HSE06+D3(BJ) gives a two-dimensional crystal of Zn<sub>2</sub>PI (space group #160) (4-layer-thick film) (remark: doubtful: the run may have ended in a false, metastable or unconverged electronic or spin state) a calculated VBM–CBM gap of 1.72 eV.

B3LYP predicts that Sn<sub>2</sub>BiSb<sub>3</sub>Te<sub>8</sub> (space group #6) (remark: doubtful: the step to a band edge, which was taken from another method's bands, may not hold here) has a calculated VBM–CBM gap of 0.48 eV.